Calculated properties

compound, space group, theory, electron effective mass at 14° from [111] [m₀], electron effective mass at 8° from [01−1] [m₀], effective electron mass at 13° to the a direction [m₀]
Al8Ta6O27F, P1, DFT-r2SCAN, 7.4, 9.8, 16